Computed values

Crystal & System & Theory & Remark & Total Bader charge of the atoms originally in the adsorbate [e] & ΔΦ [eV] \\
\hline
B2H6 on clean Ta-terminated θ-TaN(0001) & coverage 1.12 per nm², reacted: split into BH (on Ta), 3 × H (on Ta) and BH2 (on Ta), 5 B-H bonds opened & r²SCAN+rVV10 & the surface is metastable, as it has a lower form & -3.15 & -0.29 \\